crystal  system  theory  N-Ti-N angle [degrees]
gaseous TiF2(NMe2)2⁺  doublet, cation of: bis(dimethylamido)difluorotitanium  ωB97X-D3(BJ)  97